{"formula": "Fr2Cs3RbH6", "sg": "Cm", "xc": "r²SCAN", "ρ [g/cm^3]": 4.027, "mean nearest-neighbour distance [Å]": 3.136, "unit-cell edge length a [Å]": 23.35, "unit cell dimension b [Å]": 4.495, "cell parameter along the c axis [Å]": 7.802, "conventional unit cell angle β [degrees]": 109.4}
{"formula": "Co4Al3Si", "sg": "#123", "xc": "GGA-PBEsol", "ρ [g/cm^3]": 6.481, "mean nearest-neighbour distance [Å]": 2.405, "unit-cell edge length a [Å]": 2.794, "cell parameter along the c axis [Å]": 11.31, "mean first-shell distance at the Co site [Å]": 2.526}
{"formula": "HfTiOS", "sg": "P-3m1", "xc": "r²SCAN", "ρ [g/cm^3]": 8.588, "mean nearest-neighbour distance [Å]": 2.308, "unit-cell edge length a [Å]": 3.200, "cell parameter along the c axis [Å]": 11.97, "⟨d⟩ from the O site to its 6 NNs [Å]": 2.240}
{"formula": "YGaSe3", "sg": "#156", "xc": "r²SCAN+D3(BJ)", "ρ [g/cm^3]": 4.960, "mean nearest-neighbour distance [Å]": 2.538, "unit-cell edge length a [Å]": 4.006, "cell parameter along the c axis [Å]": 9.528, "⟨d⟩ from the Ga site to its 4 NNs [Å]": 2.472}
{"formula": "BaPtGaSn2", "sg": "#44", "xc": "r²SCAN", "ρ [g/cm^3]": 8.326, "mean nearest-neighbour distance [Å]": 2.795, "unit-cell edge length a [Å]": 4.688, "unit cell dimension b [Å]": 4.874, "cell parameter along the c axis [Å]": 11.16, "⟨d⟩ from the Ga site to its 2 NNs [Å]": 2.557}
{"formula": "Pb2Sn3HgTe6", "sg": "#8", "xc": "r²SCAN", "ρ [g/cm^3]": 7.402, "mean nearest-neighbour distance [Å]": 3.144, "unit-cell edge length a [Å]": 19.78, "unit cell dimension b [Å]": 4.520, "cell parameter along the c axis [Å]": 8.936, "conventional unit cell angle β [degrees]": 102.7}
{"formula": "AuBe", "sg": "#198", "experiment": "a = 4.668 Å (FeSi type (B20))", "xc": "r²SCAN", "ρ [g/cm^3]": 13.30, "mean nearest-neighbour distance [Å]": 2.497, "unit-cell edge length a [Å]": 4.686, "⟨d⟩ from the Be site to its 7 NNs [Å]": 2.508}
{"formula": "Be2Ge2P3Bi", "sg": "#5", "xc": "HSE", "ρ [g/cm^3]": 4.940, "mean nearest-neighbour distance [Å]": 2.252, "unit-cell edge length a [Å]": 12.04, "unit cell dimension b [Å]": 5.378, "cell parameter along the c axis [Å]": 5.397, "conventional unit cell angle β [degrees]": 116.5}
{"formula": "V3CuN", "sg": "#221", "xc": "r²SCAN", "ρ [g/cm^3]": 6.582, "mean nearest-neighbour distance [Å]": 2.097, "unit-cell edge length a [Å]": 3.873, "⟨d⟩ from the V site to its 2 NNs [Å]": 1.937}
{"formula": "CdCl3", "sg": "C2", "xc": "GGA-PBEsol", "ρ [g/cm^3]": 2.822, "mean nearest-neighbour distance [Å]": 2.392, "unit-cell edge length a [Å]": 11.81, "unit cell dimension b [Å]": 6.112, "cell parameter along the c axis [Å]": 8.659, "conventional unit cell angle β [degrees]": 124.5}
{"formula": "AuIn5", "sg": "#123", "xc": "r²SCAN", "ρ [g/cm^3]": 8.739, "mean nearest-neighbour distance [Å]": 3.150, "unit-cell edge length a [Å]": 3.320, "cell parameter along the c axis [Å]": 13.29, "⟨d⟩ from the Au site to its 12 NNs [Å]": 3.093}
{"formula": "ordered Hf0.75Zr0.25VGe", "sg": "#107", "xc": "r²SCAN", "ρ [g/cm^3]": 9.396, "mean nearest-neighbour distance [Å]": 2.632, "unit-cell edge length a [Å]": 5.219, "cell parameter along the c axis [Å]": 14.54, "mean Hf–neighbor distance (5 nearest neighbors) [Å]": 2.756, "mean Zr–neighbor distance (5 nearest neighbors) [Å]": 2.757}
{"formula": "ScZrZn2", "sg": "#38", "xc": "GGA-PBEsol", "ρ [g/cm^3]": 6.066, "mean nearest-neighbour distance [Å]": 2.706, "unit-cell edge length a [Å]": 4.210, "unit cell dimension b [Å]": 3.269, "cell parameter along the c axis [Å]": 10.62, "⟨d⟩ from the Sc site to its 13 NNs [Å]": 3.052}
{"formula": "SnHg3SeTe3", "sg": "#160", "xc": "GGA-PBEsol", "ρ [g/cm^3]": 9.168, "mean nearest-neighbour distance [Å]": 2.951, "unit-cell edge length a [Å]": 4.236, "cell parameter along the c axis [Å]": 41.33, "mean first-shell distance at the Hg site [Å]": 2.957}
{"formula": "Fe6SnGe", "sg": "P4/mmm", "xc": "r²SCAN", "ρ [g/cm^3]": 8.302, "mean nearest-neighbour distance [Å]": 2.604, "unit-cell edge length a [Å]": 3.770, "cell parameter along the c axis [Å]": 7.410, "⟨d⟩ from the Sn site to its 12 NNs [Å]": 2.691}
{"formula": "BaY2O3", "sg": "#12", "xc": "GGA-PBEsol", "ρ [g/cm^3]": 6.538, "mean nearest-neighbour distance [Å]": 2.396, "unit-cell edge length a [Å]": 6.020, "unit cell dimension b [Å]": 3.471, "cell parameter along the c axis [Å]": 8.827, "conventional unit cell angle β [degrees]": 90.04}